Simulation summary

Task: estimate the DFT (LDA) result for the (1 0 0) surface plane of CaMnSi (space group P4/nmm) (3.9 Å film).
Answer: magnetic moment per atom 1.1 μB/atom

Q: What does DFT (LDA) give for the (100) surface of ZrCoNiSi2 (space group I-4m2) (3.7 Å film)?
A: The magnetic moment per atom is 0.0 μB/atom.